Simulation summary

## Cu2O (copper oxide) in P2_1/m, no. 11, negative charge carriers (e⁻)
HSE06 + SOC results
(S²σ/τ)_max at room temperature: 2.1 ×10¹⁰ W/(m K² s)
(S²σ/τ)_max at T = 600 K: 5.7 ×10¹⁰ W/(m K² s)
(S²σ/τ)_max at T = 900 K: 9.9 ×10¹⁰ W/(m K² s)

## TiVCu4Zn2 intermetallic in P4/mmm, no. 123
DFT-r2SCAN results
Weiss constant θ: -350 K

## In3AgAs2S2 in P-4m2, no. 115
HSE06 + SOC results
S (undoped, τ ∝ 1/DOS, 600 K): -548 uV/K
S (undoped, τ ∝ 1/DOS, 900 K): -351 uV/K

## LaCu2F8 (lanthanum copper fluoride) in C2, no. 5
DFT-r2SCAN results
zz component of the La electric-field-gradient tensor in its principal axis system: -8.18 ×10²¹ V/m²
EFG asymmetry (La): 0.54
absolute value of eQV_zz/h at the lanthanum nucleus: 40.7 MHz
highest La NQR frequency: 8.46 MHz
zz component of the Cu electric-field-gradient tensor in its principal axis system: 7.65 ×10²¹ V/m²
EFG asymmetry (Cu): 0.13

## LaIr3Ga2 intermetallic in P6/mmm, no. 191
DFT-r2SCAN results
energy width ΔE of the hyperbolic window: 0.00 eV

## Ag2GeO3 in P212121, Ga on Ge's site, in equilibrium with the phases into which the crystal would decompose
r2SCAN with HSE06 band edges results
remark: further charges may be stable
defect formation energy ΔH_D,q (q = 0, E_F = E_V): 1.07 eV

## CaIr2Zn2B (calcium iridium zinc boride) in P4/mmm, no. 123
DFT-r2SCAN results
absolute value of eQV_zz/h at the iridium nucleus: 479 MHz
highest Ir NQR frequency: 256 MHz

## Ni4Rh3 intermetallic in I4/mmm, no. 139
r2SCAN + SOC results
MAE per unit volume: 1.86 MJ/m³
E_MCA: 0.14 meV per magnetic atom
μ₀H_K: 5.6 T
κ (magnetic hardness): 1.84
theoretical limit of the magnetic energy product (BH)_max: 137 kJ/m³

## ThOsSi3 (thorium osmium silicide) in I4mm, no. 107
DFT-r2SCAN results
absolute value of eQV_zz/h at the osmium nucleus: 295 MHz
highest Os NQR frequency: 148 MHz

## YIr4Si2 (yttrium iridium silicide) in P4_2/mnm, no. 136
DFT-r2SCAN results
zz component of the Ir electric-field-gradient tensor in its principal axis system: -14.7 ×10²¹ V/m²
EFG asymmetry (Ir): 0.40
absolute value of eQV_zz/h at the iridium nucleus: 291 MHz
highest Ir NQR frequency: 149 MHz

## cubic W2HfO8, Cl on the O site (Cl_O), site 4a at 0.48 0.48 0.48, in the growth that favours it most
r2SCAN with HSE06 band edges results
remark: further charges may be stable
formation energy for E_F in the middle of the band gap: -0.19 eV

## Ca8PdAu2 intermetallic in C2/m, no. 12
DFT-r2SCAN results
absolute value of eQV_zz/h at the gold nucleus: 182 MHz
highest Au NQR frequency: 94.9 MHz